With r²SCAN, we obtain for Engel's salt (KMgH9C2O10) a density of states effective mass for electrons of 0.59 m_0, an electron effective density of states (Nc) at room temperature of 1.1e+19 cm⁻³, a splitting between the lowest and second-lowest conduction bands of 0.95 eV, a hole mass of 23 m_0, a density of states effective mass of holes of 21 m_0 and a valence band effective density of states N_v at room temperature of 2.4e+21 cm⁻³. Calculations on Pa2Ni3O8 (#12) with r²SCAN+U yield a density of states effective mass for electrons of 13 m_0, an electron effective density of states (Nc) at room temperature of 1.2e+21 cm⁻³, an E(next same-spin CB) − E(lowest CB) of 0.00 eV, a hole mass of 14 m_0, a density of states effective mass of holes of 12 m_0 and a valence band effective density of states N_v at room temperature of 1e+21 cm⁻³. With r²SCAN, we obtain for orthorhombic copper(II) tantalate (#47) a density of states effective mass for electrons of 1.2 m_0, an electron effective density of states (Nc) at room temperature of 3.5e+19 cm⁻³, an E(next same-spin CB) − E(lowest CB) of 0.39 eV, an E_CBM(opposite spin) − E_CBM of 0.05 eV, a hole mass of 3.2 m_0 and a density of states effective mass of holes of 2.6 m_0. Calculations on UHo2K2S6 (#12) with r²SCAN+rVV10 yield a density of states effective mass for electrons of 14 m_0, an electron effective density of states (Nc) at room temperature of 1.3e+21 cm⁻³, an E(next same-spin CB) − E(lowest CB) of 0.19 eV, a density of states effective mass of holes of 22 m_0, a valence band effective density of states N_v at room temperature of 2.6e+21 cm⁻³ and an energy separation to the next valence band of the same spin of 0.01 eV. Calculations on sodium manganese trichloride (NaMnCl3) (#148) with r²SCAN+U yield a density of states effective mass for electrons of 15 m_0, an electron effective density of states (Nc) at room temperature of 1.5e+21 cm⁻³, an E(next same-spin CB) − E(lowest CB) of 0.00 eV, a hole mass of 7.0 m_0, a density of states effective mass of holes of 9.6 m_0 and a valence band effective density of states N_v at room temperature of 7.4e+20 cm⁻³. Calculations on Sr3Y2O6 (I4/mmm) with r²SCAN yield a density of states effective mass for electrons of 0.42 m_0, an electron effective density of states (Nc) at room temperature of 6.8e+18 cm⁻³, a splitting between the lowest and second-lowest conduction bands of 1.17 eV, a hole mass of 1.5 m_0, a density of states effective mass of holes of 2.6 m_0 and a valence band effective density of states N_v at room temperature of 1e+20 cm⁻³. Calculations on Rb3K2ReO6 (C2/m) with r²SCAN yield a density of states effective mass for electrons of 2.2 m_0, an electron effective density of states (Nc) at room temperature of 8e+19 cm⁻³, a splitting between the lowest and second-lowest conduction bands of 0.19 eV, a hole mass of 9.5 m_0, a density of states effective mass of holes of 22 m_0 and a valence band effective density of states N_v at room temperature of 2.6e+21 cm⁻³. With r²SCAN+rVV10, we obtain for Tl3Bi2NpSe6 (C2/m) a density of states effective mass for electrons of 0.27 m_0, an electron effective density of states (Nc) at room temperature of 3.5e+18 cm⁻³, an E(next same-spin CB) − E(lowest CB) of 0.74 eV, a hole mass of 4.7 m_0, a density of states effective mass of holes of 4.2 m_0 and a valence band effective density of states N_v at room temperature of 2.2e+20 cm⁻³. With r²SCAN+U, we obtain for U2ThCs3O9 (#156) a density of states effective mass for electrons of 24 m_0, an electron effective density of states (Nc) at room temperature of 3e+21 cm⁻³, an E(next same-spin CB) − E(lowest CB) of 0.43 eV, an E_CBM(opposite spin) − E_CBM of 0.03 eV, a density of states effective mass of holes of 20 m_0 and a valence band effective density of states N_v at room temperature of 2.2e+21 cm⁻³. Calculations on Co3MgBiO8 (#166) with r²SCAN+U yield a density of states effective mass for electrons of 1.0 m_0, an electron effective density of states (Nc) at room temperature of 2.7e+19 cm⁻³, a splitting between the lowest and second-lowest conduction bands of 2.56 eV, a hole mass of 4.2 m_0, a density of states effective mass of holes of 14 m_0 and a valence band effective density of states N_v at room temperature of 1.3e+21 cm⁻³. Calculations on Sc4N2Se3 (#12) with r²SCAN yield a density of states effective mass for electrons of 2.0 m_0, an electron effective density of states (Nc) at room temperature of 7.2e+19 cm⁻³, a splitting between the lowest and second-lowest conduction bands of 0.82 eV, a hole mass of 0.85 m_0, a density of states effective mass of holes of 2.0 m_0 and a valence band effective density of states N_v at room temperature of 7.4e+19 cm⁻³. Calculations on CsReP2O8 (#147) with r²SCAN yield a density of states effective mass for electrons of 3.8 m_0, an electron effective density of states (Nc) at room temperature of 1.9e+20 cm⁻³, an E(next same-spin CB) − E(lowest CB) of 0.71 eV, a hole mass of 8.3 m_0, a density of states effective mass of holes of 8.4 m_0 and a valence band effective density of states N_v at room temperature of 6.1e+20 cm⁻³. Calculations on CoFr2S2 (#72) with r²SCAN+rVV10 yield a density of states effective mass for electrons of 6.3 m_0, an electron effective density of states (Nc) at room temperature of 3.9e+20 cm⁻³, an E(next same-spin CB) − E(lowest CB) of 0.00 eV, a hole mass of 3.9 m_0, a density of states effective mass of holes of 6.8 m_0 and a valence band effective density of states N_v at room temperature of 4.4e+20 cm⁻³. Calculations on RhTlRb2F6 (#225) with r²SCAN yield a density of states effective mass for electrons of 11 m_0, an electron effective density of states (Nc) at room temperature of 9e+20 cm⁻³, a splitting between the lowest and second-lowest conduction bands of 0.00 eV, a hole mass of 28 m_0, a density of states effective mass of holes of 39 m_0 and a valence band effective density of states N_v at room temperature of 6.1e+21 cm⁻³. Calculations on ZnAg2F8 (#14) with r²SCAN yield a density of states effective mass for electrons of 4.1 m_0, an electron effective density of states (Nc) at room temperature of 2.1e+20 cm⁻³, a splitting between the lowest and second-lowest conduction bands of 0.00 eV, a hole mass of 4.7 m_0, a density of states effective mass of holes of 10 m_0 and a valence band effective density of states N_v at room temperature of 7.9e+20 cm⁻³. With r²SCAN, we obtain for BaSiH6 (#166) a density of states effective mass for electrons of 0.48 m_0, an electron effective density of states (Nc) at room temperature of 8.3e+18 cm⁻³, a splitting between the lowest and second-lowest conduction bands of 0.86 eV, a hole mass of 1.0 m_0, a density of states effective mass of holes of 3.6 m_0 and a valence band effective density of states N_v at room temperature of 1.7e+20 cm⁻³. Calculations on RbAl(SeO4)2 (P-3m1) with r²SCAN yield a density of states effective mass for electrons of 0.55 m_0, an electron effective density of states (Nc) at room temperature of 1e+19 cm⁻³, a splitting between the lowest and second-lowest conduction bands of 0.79 eV, a hole mass of 3.2 m_0, a density of states effective mass of holes of 15 m_0 and a valence band effective density of states N_v at room temperature of 1.5e+21 cm⁻³. With r²SCAN, we obtain for CrBeTlS3 (#63) a density of states effective mass for electrons of 3.9 m_0, an electron effective density of states (Nc) at room temperature of 1.9e+20 cm⁻³, an E(next same-spin CB) − E(lowest CB) of 0.00 eV, a hole mass of 0.62 m_0, a density of states effective mass of holes of 0.70 m_0 and a valence band effective density of states N_v at room temperature of 1.5e+19 cm⁻³. With r²SCAN+rVV10, we obtain for NaRuH2Cl8 (C2/m) a density of states effective mass for electrons of 4.8 m_0, an electron effective density of states (Nc) at room temperature of 2.6e+20 cm⁻³, an E(next same-spin CB) − E(lowest CB) of 0.09 eV, a hole mass of 2.1 m_0, a density of states effective mass of holes of 3.6 m_0 and a valence band effective density of states N_v at room temperature of 1.7e+20 cm⁻³. Calculations on Pd3CeK2S6 (#69) with r²SCAN+rVV10 yield a density of states effective mass for electrons of 12 m_0, an electron effective density of states (Nc) at room temperature of 1e+21 cm⁻³, a splitting between the lowest and second-lowest conduction bands of 0.00 eV, a hole mass of 3.5 m_0, a density of states effective mass of holes of 6.0 m_0 and a valence band effective density of states N_v at room temperature of 3.7e+20 cm⁻³. With r²SCAN, we obtain for WSr3O5Cl2 (#63) a density of states effective mass for electrons of 4.7 m_0, an electron effective density of states (Nc) at room temperature of 2.6e+20 cm⁻³, a splitting between the lowest and second-lowest conduction bands of 0.02 eV, a hole mass of 2.1 m_0, a density of states effective mass of holes of 4.3 m_0 and a valence band effective density of states N_v at room temperature of 2.2e+20 cm⁻³. With r²SCAN, we obtain for NbScCd2O6 (#14) a density of states effective mass for electrons of 0.45 m_0, an electron effective density of states (Nc) at room temperature of 7.6e+18 cm⁻³, a splitting between the lowest and second-lowest conduction bands of 0.17 eV, a hole mass of 5.2 m_0, a density of states effective mass of holes of 7.0 m_0 and a valence band effective density of states N_v at room temperature of 4.6e+20 cm⁻³. Calculations on C15H14N2OS2 (#2) with r²SCAN+rVV10 yield a density of states effective mass for electrons of 6.7 m_0, an electron effective density of states (Nc) at room temperature of 4.3e+20 cm⁻³, a splitting between the lowest and second-lowest conduction bands of 0.13 eV, a hole mass of 37 m_0, a density of states effective mass of holes of 12 m_0 and a valence band effective density of states N_v at room temperature of 9.9e+20 cm⁻³. With r²SCAN+rVV10, we obtain for HfTl2O3 (#11) a density of states effective mass for electrons of 0.77 m_0, an electron effective density of states (Nc) at room temperature of 1.7e+19 cm⁻³, a splitting between the lowest and second-lowest conduction bands of 0.00 eV, a hole mass of 1.0 m_0, a density of states effective mass of holes of 3.1 m_0 and a valence band effective density of states N_v at room temperature of 1.4e+20 cm⁻³. Calculations on Sr3Pr2UP6 (C2/m) with r²SCAN+rVV10 yield a density of states effective mass for electrons of 8.3 m_0, an electron effective density of states (Nc) at room temperature of 6.1e+20 cm⁻³, a splitting between the lowest and second-lowest conduction bands of 0.10 eV, a hole mass of 1.2 m_0, a density of states effective mass of holes of 2.8 m_0 and a valence band effective density of states N_v at room temperature of 1.2e+20 cm⁻³. With r²SCAN, we obtain for IrMg2H7 (#166) a density of states effective mass for electrons of 1.5 m_0, an electron effective density of states (Nc) at room temperature of 4.6e+19 cm⁻³, a splitting between the lowest and second-lowest conduction bands of 1.87 eV, a hole mass of 2.1 m_0, a density of states effective mass of holes of 6.9 m_0 and a valence band effective density of states N_v at room temperature of 4.5e+20 cm⁻³. With r²SCAN, we obtain for BiCmV2O8 (#119) a density of states effective mass for electrons of 0.97 m_0, an electron effective density of states (Nc) at room temperature of 2.4e+19 cm⁻³, an E(next same-spin CB) − E(lowest CB) of 0.51 eV, an E_CBM(opposite spin) − E_CBM of 0.12 eV, a hole mass of 6.0 m_0 and a density of states effective mass of holes of 5.2 m_0. Calculations on Pa2MnTl2S6 (#12) with r²SCAN+rVV10 yield a density of states effective mass for electrons of 3.6 m_0, an electron effective density of states (Nc) at room temperature of 1.7e+20 cm⁻³, an E(next same-spin CB) − E(lowest CB) of 0.00 eV, an E_CBM(opposite spin) − E_CBM of 0.24 eV, a hole mass of 7.8 m_0 and a density of states effective mass of holes of 4.9 m_0. Calculations on C10H10Cl5FeN2 (#40) with r²SCAN+rVV10 yield a density of states effective mass for electrons of 22 m_0, an electron effective density of states (Nc) at room temperature of 2.5e+21 cm⁻³, an E(next same-spin CB) − E(lowest CB) of 0.00 eV, a hole mass of 3.1 m_0, a density of states effective mass of holes of 8.2 m_0 and a valence band effective density of states N_v at room temperature of 5.9e+20 cm⁻³. Calculations on C12H19N3O5 (#5) with r²SCAN+rVV10 yield a density of states effective mass for electrons of 14 m_0, an electron effective density of states (Nc) at room temperature of 1.3e+21 cm⁻³, a splitting between the lowest and second-lowest conduction bands of 0.16 eV, a hole mass of 12 m_0, a density of states effective mass of holes of 8.3 m_0 and a valence band effective density of states N_v at room temperature of 6e+20 cm⁻³. Calculations on LiPt(SO4)2 (C2/m) with r²SCAN yield a density of states effective mass for electrons of 4.6 m_0, an electron effective density of states (Nc) at room temperature of 2.4e+20 cm⁻³, an E(next same-spin CB) − E(lowest CB) of 0.23 eV, a hole mass of 8.3 m_0, a density of states effective mass of holes of 9.4 m_0 and a valence band effective density of states N_v at room temperature of 7.2e+20 cm⁻³. Calculations on UNaI4Br2 (#5) with r²SCAN+U yield a density of states effective mass for electrons of 9.5 m_0, an electron effective density of states (Nc) at room temperature of 7.4e+20 cm⁻³, an E(next same-spin CB) − E(lowest CB) of 0.01 eV, a hole mass of 2.9 m_0, a density of states effective mass of holes of 6.4 m_0 and a valence band effective density of states N_v at room temperature of 4.1e+20 cm⁻³.